Calculated properties

Calculations on ReB2-type RuB2 (P63/mmc) with PBEsol yield a formation energy of -0.31 eV per atom. Calculations on MgY2HfO6 (R-3) with r2SCAN yield a mean electron effective mass of 0.71 electron masses. With PBEsol, we obtain for tetragonal LiZn₂GaS₄ (lithium zinc gallium sulfide) (I4̄2m, #121) a volume of 19.3 Å³ per atom. With DD-r2SCANH, we obtain for monoclinic CsNO₂ (cesium nitrite) (C2, #5) a calculated band gap of 7.53 eV. With r2SCAN, we obtain for SrAu2Ga (R-3m) (remark: doubtful: two programs disagree under PBEsol) a Drude plasma energy (along c) of 2.769 eV and a resistivity times mean free path, ρλ (along c) of 50.69 10⁻¹⁶ Ω m². Calculations on orthorhombic BaSrCuAs₂ (barium strontium copper arsenide) (Cmc2₁, #36) with r2SCAN (remark: doubtful: it relaxed to a cell whose proportions differ from the given one's by over 8%) yield a formation energy of -0.97 eV per atom. With LDA, we obtain for L12 Cu₃Al (Pm3̄m, #221) a density of states within about 0.2 eV of the Fermi level of 0.288 states/eV per atom, a mean Fermi velocity of 10.75 10⁵ m/s and an energy relative to the Fm-3m structure of -15.19 meV/atom. Calculations on cubic intermetallic ScMoV₄ (F4̄3m, #216) with PBEsol yield a formation energy of 0.12 eV per atom. With PET-OMat-S (machine-learned potential), we obtain for orthorhombic Al₃N₂P (Imm2, #44) a shear modulus (Hill average) of 82.72 GPa, a Young's modulus (Hill average) of 206.7 GPa, a Poisson's ratio (Hill average) of 0.249, a Vickers hardness (empirical estimate) of 12.49 GPa, a longitudinal speed of sound in a polycrystal of 9.234 km/s and a transverse speed of sound in a polycrystal of 5.337 km/s. With r2SCAN, we obtain for orthorhombic Al₂In₂N₂PAs (Pmm2, #25) (under biaxial strain of -1% in the (100) plane) a longest distance from Al to its first shell of neighbours of 1.962 Å and a strain normal to the (100) plane of 0.883 %. With PBEsol, we obtain for orthorhombic Ta₂PdSi₂ (tantalum palladium silicide) (Immm, #71) a bulk modulus of 223 GPa. Calculations on tetragonal Cs₂MnI₅Br (I4mm, #107) with MS-PBEl yield a formation energy of -1.04 eV per atom. With AM05, we obtain for orthorhombic SrHg₂O₃ (strontium mercury oxide) (Immm, #71) a density of states within about 0.2 eV of the Fermi level of 0.225 states/eV per atom. With PET-OMAD-S+D3(BJ) (machine-learned potential), we obtain for Au2ZnSnS4 (I-42m) (on the lattice of Ag2ZnSnS4) (remark: without LO-TO splitting) a highest zone-center phonon frequency of 321 cm⁻¹. Calculations on tetragonal intermetallic HfMgAl₂ (P4/mmm, #123) with revTPSS yield a formation energy of -0.26 eV per atom. With PBEsol, we obtain for rhombohedral intermetallic Ta₄W (R3̄m, #166) (under uniaxial strain of -4.5% in the [112̄0] direction, other dimensions fixed) (remark: without LO-TO splitting) a highest zone-center phonon frequency of 193 cm⁻¹. Calculations on monoclinic intermetallic Ca₃Pd₆Sn₂Pb (C2/m, #12) with HSE06 yield a formation energy of -0.80 eV per atom. With PBEsol, we obtain for tetragonal intermetallic YPdAuAg (I4̄m2, #119) a volume of 18.2 Å³ per atom. With r2SCAN, we obtain for tetragonal YNi₂Si₂ (yttrium nickel silicide) (I4/mmm, #139) (+2% (110) biaxial strain, out-of-plane dimension fixed) a calculated band gap of 0.00 eV. With HSE06, we obtain for hexagonal Au₃InSb (gold indium antimonide) (P6̄m2, #187) a calculated band gap of 0.00 eV. Calculations on hexagonal intermetallic CaInAl (P6̄2m, #189) with HSE06 yield a calculated band gap of 0.00 eV. Calculations on orthorhombic InPS₃ (Cmc2₁, #36) with r2SCAN+rVV10 yield a calculated smallest direct gap of 1.210 eV. Calculations on monoclinic ordered W₀.₅Mo₀.₅Si (P2₁/m, #11) with PBEsol yield a volume of 13.9 Å³ per atom. With PBEsol, we obtain for trigonal ScCu₂GaO₄ (scandium copper gallium oxide) (P3̄m1, #164) (at p = 12 GPa) (remark: without LO-TO splitting) a highest zone-center phonon frequency of 806 cm⁻¹.